First-principles data

r2SCAN gives orthorhombic Y<sub>4</sub>GeS<sub>3</sub> (Cmmm) a bulk modulus of 87 GPa.
r2SCAN+U predicts that Li3Cr2VO6 (C2/m) has a bulk modulus of 136 GPa.
r2SCAN+U predicts that orthorhombic Cs<sub>2</sub>CoO<sub>3</sub> (Cmce) has a bulk modulus of 31 GPa.
r2SCAN+rVV10 predicts that triclinic GaS<sub>2</sub> (P-1) has a bulk modulus of 26 GPa.
r2SCAN predicts that orthorhombic Ni<sub>8</sub>AlSi<sub>2</sub> (Immm) has a bulk modulus of 206 GPa.
r2SCAN predicts that triclinic Sm<sub>2</sub>MnRhO<sub>6</sub> (P-1) has a bulk modulus of 196 GPa.
r2SCAN predicts that monoclinic La<sub>3</sub>Os<sub>2</sub>O<sub>10</sub> (C2/m) has a bulk modulus of 133 GPa.
r2SCAN predicts that monoclinic CuGaSeS (Cc) has a bulk modulus of 77 GPa.
r2SCAN gives orthorhombic Cr<sub>3</sub>Mn<sub>8</sub>Si<sub>8</sub> (Pnma) a bulk modulus of 133 GPa.
r2SCAN gives cubic SrPtO<sub>3</sub> (Pm-3m) a bulk modulus of 173 GPa.
r2SCAN+rVV10 predicts that monoclinic Ge<sub>2</sub>SiAs<sub>3</sub> (C2/m) has a bulk modulus of 33 GPa.
r2SCAN gives Sc3AsTe3 (I4132) a bulk modulus of 50 GPa.
r2SCAN gives orthorhombic MoNi<sub>2</sub>Rh (Pmm2) a bulk modulus of 264 GPa.
PBEsol gives cubic NpPd<sub>7</sub> (Fm-3m) a bulk modulus of 186 GPa.
r2SCAN gives cubic Gd<sub>3</sub>AlO (Pm-3m) a bulk modulus of 85 GPa.
r2SCAN predicts that TiZn2Ge (P4/mmm) has a bulk modulus of 118 GPa.
r2SCAN+rVV10 gives tetragonal Zn<sub>3</sub>MnS<sub>4</sub> (I-42m) a bulk modulus of 76 GPa.
r2SCAN predicts that orthorhombic CdAlON (Pmc2<sub>1</sub>) has a bulk modulus of 152 GPa.
r2SCAN predicts that hexagonal AcAu<sub>3</sub> (P6<sub>3</sub>/mmc) has a bulk modulus of 82 GPa.
r2SCAN predicts that tetragonal TaCo<sub>4</sub>Ga<sub>3</sub> (I4/mmm) has a bulk modulus of 199 GPa.
r2SCAN gives orthorhombic strontium hydroxide iodide (Pnma) a bulk modulus of 26 GPa.
r2SCAN+U+rVV10 predicts that CuNbO3 (C2/m) has a bulk modulus of 57 GPa.
r2SCAN+rVV10 predicts that Li2CaGeO4 (I-42m) has a bulk modulus of 98 GPa.
r2SCAN predicts that cobaltite (cobalt sulfarsenide) has a bulk modulus of 143 GPa.